First-principles data

ErMn2Si2 in I4/mmm, (001) surface, ending in Er over Si by r2SCAN -> work function φ 3.1 eV
Ba$_6$Ga$_5$N in R$\bar{3}$c, rhombohedral, (10$\bar{1}$4) surface plane, Ba-terminated, with Ba and 2 Ga beneath by r2SCAN -> work function φ 2.3 eV
Y6Co2Ga in Immm, (100) surface, ending in Y over Y and Y2Co2Ga by r2SCAN -> work function φ 2.9 eV
LaNi$_4$Rh in Cmmm, orthorhombic, (110) surface plane, LaNi-terminated, with Ni beneath by r2SCAN -> work function φ 3.1 eV